* Co6Zn3SnPb2 (space group Immm): vdW-DF (remark: doubtful: it includes the strain energy of another functional's geometry) alloy formation enthalpy from the Fm-3m parent compounds Co2ZnSn and Co2ZnPb 1.406 meV per atom